Calculated properties

Mg(0001) (P6₃/mmc)/LaAlO₃(0001) (R3̄c) interface by r2SCAN+rVV10 -> minimum atom–atom distance between film and substrate 1.99 Å, interface dipole potential 1.61 eV
HoMg(110) (Pm3̄m)/Ba₂ZnSb₂(010) (Ibam) interface by r2SCAN+rVV10 -> minimum atom–atom distance between film and substrate 2.95 Å, interface dipole potential 1.35 eV
InGaO₃(0001) (P6₃/mmc)/Si₃Ge(110) (P4̄m2) [diamond structure (100)] interface by r2SCAN+rVV10 -> minimum atom–atom distance between film and substrate 1.60 Å
Au(100) (Fm3̄m)/SrSnO₃(010) (Pnma) interface by r2SCAN+rVV10 -> minimum atom–atom distance between film and substrate 2.33 Å, interface dipole potential 0.307 eV
NbGa₃(101) (I4/mmm)/MgCO₃(101̄4) (R3̄c) interface by r2SCAN+rVV10 -> minimum atom–atom distance between film and substrate 2.15 Å, interface dipole potential 0.390 eV
LaMg₃(111) (Fm3̄m)/Au(111) (Fm3̄m) interface by r2SCAN+rVV10 -> minimum atom–atom distance between film and substrate 2.59 Å
Fm-3m HoAs(100) on Immm Na2PtO2(001) by r2SCAN+rVV10 -> minimum atom–atom distance between film and substrate 2.34 Å, interface dipole potential 2.04 eV
As₂O₅(110) (P2₁2₁2₁)/C(111) (Fd3̄m) interface, coincidence cell 2 by r2SCAN+rVV10 -> minimum atom–atom distance between film and substrate 1.38 Å
NbN(101̄0) (P6̄m2)/Zn₃Mo₂O₉(001) (P2₁/m) interface by r2SCAN+rVV10 -> minimum atom–atom distance between film and substrate 2.01 Å, interface dipole potential -0.201 eV
Ba₂Nb₅O₉(001) (P4/mmm)/MgO(100) (Fm3̄m) interface by r2SCAN+rVV10 -> minimum atom–atom distance between film and substrate 2.16 Å, interface dipole potential 0.190 eV
CuAl₂(110) (I4/mcm)/TiCoSb(110) (F4̄3m) interface by r2SCAN+rVV10 -> minimum atom–atom distance between film and substrate 2.32 Å, interface dipole potential 0.528 eV
MoO₂(100) (P4₂/mnm)/NdScO₃(001) (Pnma) interface by r2SCAN+rVV10 -> minimum atom–atom distance between film and substrate 1.82 Å, interface dipole potential 1.91 eV